Q: What does LAK on r2SCAN geometries give for a Ga atom (bonded to 4 O; 2.36 Å from the defect) at interstitial H (charge +1; as a hydroxyl; nearest metals Ga at 2.4 Å, Zn at 2.6 Å, Zn at 2.7 Å, Zn at 2.8 Å and Ga at 3.2 Å) in amorphous phase of In-Ga-Zn-O with 1:3:6 cation stoichiometry (remark: such values missed their lab check; a learned potential made the glass)?
A: The ⁷¹Ga quadrupolar coupling constant C_Q is 12.1 MHz.

Q: What does HSE06 on r2SCAN geometries give for a Ga atom (bonded to 4 O; 3.22 Å from the defect) at an O vacancy holding two H (charge 0; as two H on metals; the missing O was bonded to 2 In and 2 Zn; nearest metals In at 1.9 Å, In at 2.2 Å, Zn at 2.3 Å, Zn at 2.3 Å and Ga at 3.4 Å) in InGaZnO4 in a low-density amorphous state at 5.24 g/cm³ (remark: such values missed their lab check; a learned potential made the glass)?
A: The ⁷¹Ga quadrupolar coupling constant C_Q is 27.0 MHz.

Q: What does r²SCAN give for a Ga atom (bonded to 4 O at 1.80 to 1.85 Å) (the lower in coupling of 2 such) in am-Ga2O3 (non-defective cell, melt-quench realization 4) (remark: such values missed their lab check; a learned potential made the glass)?
A: The ⁷¹Ga quadrupolar coupling constant C_Q is -6.7 MHz and the asymmetry parameter η of the electric field gradient tensor is 0.56.

Task: estimate the r²SCAN result for a Ga atom (bonded to 4 O; 3.91 Å from the defect) at interstitial H (charge +1; as a hydroxyl; nearest metals Ga at 2.4 Å, Ga at 2.6 Å, Ga at 2.6 Å, Ga at 2.8 Å and Ga at 3.4 Å) in amorphous Ga-Zn oxide (Ga:Zn = 5:1) (remark: such values missed their lab check; a learned potential made the glass; includes a lasting rearrangement of the glass; the sign means little, as η is near 1).
Answer: ⁷¹Ga quadrupolar coupling constant C_Q -14.7 MHz and asymmetry parameter η of the electric field gradient tensor 0.93

Task: estimate the HSE06 on r2SCAN geometries result for a Ga atom (bonded to 4 O; 3.85 Å from the defect) at an O vacancy (charge +2; the missing O was bonded to 1 Ga and 2 Zn; nearest metals Zn at 2.3 Å, Zn at 2.6 Å, Zn at 2.7 Å, Zn at 2.7 Å and Ga at 3.1 Å) in amorphous Ga-Zn-O with Ga:Zn = 1:5 (remark: such values missed their lab check; a learned potential made the glass; includes a lasting rearrangement of the glass).
Answer: ⁷¹Ga quadrupolar coupling constant C_Q 11.5 MHz

Task: estimate the LAK on r2SCAN geometries result for a Ga atom (bonded to 5 O; 3.88 Å from the defect) at an O vacancy (charge +2; the missing O was bonded to 1 In and 2 Ga; nearest metals Ga at 1.8 Å, In at 2.3 Å, Ga at 2.7 Å, Ga at 2.8 Å and In at 3.2 Å) in amorphous In-Ga-O with In:Ga = 1:1 (remark: such values missed their lab check; a learned potential made the glass; includes a lasting rearrangement of the glass).
Answer: ⁷¹Ga quadrupolar coupling constant C_Q -10.8 MHz

Task: estimate the LAK on r2SCAN geometries result for a Ga atom (bonded to 4 O; 2.61 Å from the defect) at interstitial H (charge +1; as a hydroxyl; nearest metals Ga at 2.4 Å, In at 2.4 Å, Zn at 2.5 Å, Ga at 2.6 Å and Ga at 2.9 Å) in amorphous phase of In-Ga-Zn-O with 2:3:1 cation stoichiometry (remark: such values missed their lab check; a learned potential made the glass; the sign means little, as η is near 1).
Answer: ⁷¹Ga quadrupolar coupling constant C_Q 14.3 MHz

Task: estimate the LAK on r2SCAN geometries result for a Ga atom (bonded to 5 O; 3.32 Å from the defect) at interstitial H (charge -1; as a hydroxyl; nearest metals Zn at 2.6 Å, Ga at 2.6 Å, Ga at 2.7 Å, In at 3.3 Å and In at 3.3 Å) in amorphous In-Ga-Zn oxide (In:Ga:Zn = 1:3:2) (remark: such values missed their lab check; a learned potential made the glass; metals trap two of the electrons, and in HSE06 such forms are almost never as stable as charge +1).
Answer: ⁷¹Ga quadrupolar coupling constant C_Q 23.2 MHz

Task: estimate the r²SCAN result for a Ga atom (bonded to 4 O; 2.71 Å from the defect) at interstitial H (charge -1; as H on metal; nearest metals In at 1.8 Å, Ga at 2.2 Å, Ga at 2.7 Å, Zn at 3.1 Å and In at 3.1 Å) in amorphous phase of In-Ga-Zn-O with 1:2:1 cation stoichiometry (remark: such values missed their lab check; a learned potential made the glass; usually not the lowest form at this charge).
Answer: ⁷¹Ga quadrupolar coupling constant C_Q -22.7 MHz and asymmetry parameter η of the electric field gradient tensor 0.70

Task: estimate the r2SCAN with semicore states result for a Ga atom (bonded to 4 O at 1.84 to 1.89 Å) in amorphous In-Ga-Zn oxide (In:Ga:Zn = 1:4:1) (defect-free, quenched sample 1) (remark: such values missed their lab check; a learned potential made the glass).
Answer: ⁷¹Ga quadrupolar coupling constant C_Q -8.2 MHz

Task: estimate the r²SCAN result for a Ga atom (bonded to 4 O; 3.88 Å from the defect) at an O vacancy (charge +2; the missing O was bonded to 3 In and 1 Ga; nearest metals Ga at 2.2 Å, In at 2.3 Å, In at 2.4 Å, In at 2.5 Å and Zn at 3.2 Å) in amorphous phase of In-Ga-Zn-O with 3:1:2 cation stoichiometry (remark: such values missed their lab check; a learned potential made the glass).
Answer: ⁷¹Ga quadrupolar coupling constant C_Q 22.5 MHz and asymmetry parameter η of the electric field gradient tensor 0.26

Task: estimate the HSE06 on r2SCAN geometries result for a Ga atom (bonded to 6 O at 1.94 to 2.11 Å) in amorphous In-Ga-O with In:Ga = 2:1 (non-defective cell, melt-quench realization 2) (remark: such values missed their lab check; a learned potential made the glass).
Answer: ⁷¹Ga quadrupolar coupling constant C_Q 18.0 MHz

Task: estimate the r²SCAN result for a Ga atom (neighbours O at 1.83, 1.84 and 1.88 Å; H at 1.56 Å; nearest metal Ga at 2.96 Å; 1.56 Å from the defect) at interstitial H (charge -1; as H on metal; nearest metals Ga at 1.6 Å, Ga at 2.1 Å, Ga at 2.9 Å, Zn at 3.1 Å and Zn at 3.2 Å) in amorphous Ga-Zn-O with Ga:Zn = 2:1 (remark: such values missed their lab check; a learned potential made the glass; usually not the lowest form at this charge; includes a lasting rearrangement of the glass).
Answer: ⁷¹Ga quadrupolar coupling constant C_Q -13.9 MHz and asymmetry parameter η of the electric field gradient tensor 0.42

Q: What does r²SCAN give for a Ga atom (bonded to 5 O at 1.84 to 2.10 Å) in amorphous phase of In-Ga-Zn-O with 4:2:3 cation stoichiometry (non-defective cell, melt-quench realization 2) (remark: such values missed their lab check; a learned potential made the glass)?
A: The ⁷¹Ga quadrupolar coupling constant C_Q is 13.4 MHz and the asymmetry parameter η of the electric field gradient tensor is 0.38.

Q: What does r2SCAN with semicore states give for a Ga atom (bonded to 4 O at 1.82 to 1.89 Å) in amorphous phase of In-Ga-Zn-O with 2:2:1 cation stoichiometry (non-defective cell, melt-quench realization 3) (remark: such values missed their lab check; a learned potential made the glass)?
A: The ⁷¹Ga quadrupolar coupling constant C_Q is 13.2 MHz.

Task: estimate the HSE06 on r2SCAN geometries result for a Ga atom (bonded to 4 O; 2.34 Å from the defect) at interstitial H (charge -1; as a hydroxyl; nearest metals Ga at 2.3 Å, Ga at 2.4 Å, Zn at 2.6 Å, Zn at 2.6 Å and Zn at 2.6 Å) in amorphous phase of In-Ga-Zn-O with 2:1:1 cation stoichiometry (remark: such values missed their lab check; a learned potential made the glass; it may ionize in a larger cell; metals trap two of the electrons, and in HSE06 such forms are almost never as stable as charge +1).
Answer: ⁷¹Ga quadrupolar coupling constant C_Q 21.5 MHz

Q: What does HSE06 on r2SCAN geometries give for a Ga atom (bonded to 4 O; 3.26 Å from the defect) at interstitial H (charge -1; as a hydroxyl; nearest metals Zn at 2.3 Å, Zn at 2.4 Å, Ga at 2.6 Å, Ga at 2.6 Å and Ga at 2.9 Å) in amorphous Ga-Zn-O with Ga:Zn = 1:2 (remark: such values missed their lab check; a learned potential made the glass; metals trap two of the electrons, and in HSE06 such forms are almost never as stable as charge +1)?
A: The ⁷¹Ga quadrupolar coupling constant C_Q is 8.8 MHz.

Q: What does LAK on r2SCAN geometries give for a Ga atom (bonded to 4 O at 1.83 to 1.92 Å) (the lower in coupling of 2 such) in amorphous Ga-Zn-O with Ga:Zn = 1:1 (non-defective cell, melt-quench realization 2) (remark: such values missed their lab check; a learned potential made the glass)?
A: The ⁷¹Ga quadrupolar coupling constant C_Q is -7.4 MHz.

Task: estimate the LAK on r2SCAN geometries result for a Ga atom (bonded to 4 O; 3.98 Å from the defect) at interstitial H (charge -1; as a hydroxyl; nearest metals In at 2.5 Å, In at 2.7 Å, In at 2.7 Å, In at 2.7 Å and In at 2.8 Å) in amorphous In-Ga oxide (In:Ga = 3:1) (remark: such values missed their lab check; a learned potential made the glass; it may ionize in a larger cell; metals trap two of the electrons, and in HSE06 such forms are almost never as stable as charge +1).
Answer: ⁷¹Ga quadrupolar coupling constant C_Q -18.1 MHz

Q: What does HSE06 on r2SCAN geometries give for a Ga atom (neighbours O at 1.82, 1.83, 1.86 and 1.94 Å; nearest metal In at 2.91 Å; 2.67 Å from the defect) at interstitial H (charge +1; as a hydroxyl; nearest metals Zn at 2.4 Å, In at 2.6 Å, Ga at 2.7 Å, In at 3.1 Å and In at 3.1 Å) in amorphous In-Ga-Zn oxide (In:Ga:Zn = 3:1:1) (remark: such values missed their lab check; a learned potential made the glass)?
A: The ⁷¹Ga quadrupolar coupling constant C_Q is -22.1 MHz and the asymmetry parameter η of the electric field gradient tensor is 0.79.

Q: What does LAK on r2SCAN geometries give for a Ga atom (bonded to 5 O; 3.88 Å from the defect) at an O vacancy holding one H (charge +1; as H on metal; the missing O was bonded to 3 Ga; nearest metals Ga at 2.0 Å, Ga at 2.2 Å, Ga at 2.7 Å, Ga at 3.0 Å and Ga at 3.3 Å) in amorphous In-Ga-O with In:Ga = 1:5 (remark: such values missed their lab check; a learned potential made the glass; includes a lasting rearrangement of the glass)?
A: The ⁷¹Ga quadrupolar coupling constant C_Q is 17.7 MHz.

Q: What does LAK on r2SCAN geometries give for a Ga atom (bonded to 4 O; 3.10 Å from the defect) at an O vacancy holding one H (charge -1; as H on metal; the missing O was bonded to 2 In, 1 Ga and 1 Zn; nearest metals Ga at 2.1 Å, In at 2.1 Å, Zn at 2.4 Å, In at 2.5 Å and In at 3.6 Å) in amorphous phase of In-Ga-Zn-O with 3:2:1 cation stoichiometry (remark: such values missed their lab check; a learned potential made the glass; metals trap two of the electrons, and in HSE06 such forms are almost never as stable as charge +1; includes a lasting rearrangement of the glass)?
A: The ⁷¹Ga quadrupolar coupling constant C_Q is -10.4 MHz.